Simulation summary

monoclinic Cu$_2$ZnGeTe$_3$S in Cm, No. 8, hole-type charge carriers by HSE06 with spin–orbit coupling -> thermopower at 900 K for a doping level of 1e+18 cm⁻³ 5 uV/K, thermopower at 900 K for a doping level of 1e+19 cm⁻³ 319 uV/K, thermopower at 900 K for a doping level of 1e+20 cm⁻³ 233 uV/K, thermopower at 900 K for a doping level of 1e+21 cm⁻³ 120 uV/K